First-principles data

Calculations on a neutral missing Bi atom (next to 8 Bi and 4 Ca) in Ca-In-Bi compound Ca2InBi5 (I4/mmm, no. 139) (32-atom host supercell, chemical potentials taken from the elemental phases) with GGA-PBEsol yield an E_f of 0.42 eV.
With HSE, we obtain for Al substituting for In in rock-salt InP (Fm-3m) (1 in 16) an energy of substitution of -0.51 eV.
Calculations on the niobium sulfide NbS (P3m1, no. 156) with GFN1-xTB (tight binding) yield a near-Fermi-level density of states (DOS, window half-width ≈ 0.4 eV) of 1.623 states/eV per atom.
With HSE03, we obtain for Bi3SbGa2Te9 (Cm) a calculated Eg of 0.45 eV.
Calculations on ordered Ba2.5Sr0.5Pd2Cd2 (C2/m, no. 12) with GGA-PBEsol (remark: doubtful: it relaxed to a cell whose proportions differ from the given one's by over 8%) yield an enthalpy of mixing ΔH_mix from the Immm end members Ba3Pd2Cd2 and Sr3Pd2Cd2 of 3.140 meV per atom.
Calculations on the calcium cobalt sulfide CaCoS2 (Pmmn, no. 59) with PBEsol+DMFT yield a largest persistent d-electron local moment in the paramagnet of 0.469 μB, a highest instantaneous on-site magnetic moment of the d electrons of 1.501 μB and a quasiparticle mass renormalisation of 1.805.
Calculations on the titanium aluminum oxide Ti6Al2O (Fm-3m, no. 225) with HSE yield a calculated largest energy gap near the Fermi level of 0.304 eV and a calculated HOMO-LUMO gap of 0.304 eV.
Calculations on a neutral P antisite on the Mo site in vanadium molybdenum phosphide VMoP2 (P-3m1, no. 164) (36-atom host supercell, chemical potentials taken from the elemental phases) with GGA-PBEsol yield an E_f of 3.65 eV.
Calculations on a film, in (100) orientation, of Zr-Mn-Pt compound ZrMnPt2 (≈8 Å thick, Mn → Co substitution at the outermost Mn sites) with GGA-PBEsol yield a near-Fermi-level density of states (DOS, window half-width ≈ 0.2 eV) of 0.718 states/eV per atom, a spin polarization near the Fermi level of 0.79 % and a maximum site-projected spin moment of 3.554 μB.
Calculations on the (11-20) surface of Hf2GaN (R3m) (9.5 Å film) with r²SCAN yield a near-Fermi-level density of states (DOS, window half-width ≈ 0.2 eV) of 0.490 states/eV per atom.
Calculations on the (100) surface of Cs2CdGeTe4 (I-42m) (18.0 Å film) with HISS+SOC (remark: doubtful: it includes the strain energy of another functional's geometry) yield a surface energy γ of 0.16 J/m².
With HSE, we obtain for neutral C at an interstitial site in hafnium arsenide HfAs (R3m, no. 160) (periodic cell with 28 atoms) a near-Fermi-level density of states (DOS, window half-width ≈ 0.4 eV) of 0.207 states/eV per atom.
With TM, we obtain for a (001) slab of Ag-Al compound AgAl (Pmmn, no. 59) (4.7 Å thick film) (remark: doubtful) a near-Fermi-level density of states (DOS, window half-width ≈ 0.2 eV) of 0.441 states/eV per atom.
Calculations on Hf substituting for La in LaY3O6 (R3) (1 in 4) with r²SCAN+D3(BJ) yield a net spin magnetisation per cell of 1 μB and a maximum site-projected spin moment of 0.158 μB.
With r²SCAN-L, we obtain for a neutral Al vacancy in Nb2RhAl3 (P63/mmc) (36-atom cell) a near-Fermi-level density of states (DOS, window half-width ≈ 0.4 eV) of 0.678 states/eV per atom.
With HISS, we obtain for ordered Hg0.4Zn0.6Se(100) surface (Imm2, no. 44) (4.1 Å thick film) a calculated Eg (direct) of 2.962 eV.
With rVV10, we obtain for 4Hb-TaSe2 (P63/mmc) a lattice constant a of 3.515 angstrom. As measured, it has a = 3.46, c = 25.188 Å (4Hb).
Calculations on a neutral missing Te atom in a sheet of ZrSeTe (48-atom host supercell, chemical potentials taken from the elemental phases) with LDA (remark: doubtful: it includes the strain energy of another functional's geometry) yield an E_f of 2.00 eV.
Calculations on Ca substituting for Sr in BaSrPtZn (R3m) (1 in 7) with HSE12 yield a near-Fermi-level density of states (DOS, window half-width ≈ 0.4 eV) of 0.538 states/eV per atom.
With HSE, we obtain for P on the Te site in molybdenum copper telluride MoCu3Te4 (P-43m, no. 215) (sublattice concentration 1/16) an energy of substitution of -0.46 eV.
With optPBE-vdW, we obtain for the sodium gold antimonide Na2AuSb (Cmcm, no. 63) a calculated largest energy gap near the Fermi level of 0.336 eV and a calculated HOMO-LUMO gap of 0.336 eV.
With r²SCAN, we obtain for vanadium on the Cr site in chromium tungsten nitride CrWN2 (Cm, no. 8) (sublattice concentration 1/8) (remark: doubtful: it includes the strain energy of another functional's geometry) an energy of substitution of -0.75 eV.
With optB88-vdW, we obtain for the (100) surface of Ag2GeTe3 (Imm2) (8.9 Å film) an EA of 4.55 eV.
Calculations on the (010) surface of Pb5SSe3Te (Cm) (8.7 Å film) with r²SCAN+SOC (remark: doubtful: it includes the strain energy of another functional's geometry) yield a surface energy γ of 0.24 J/m².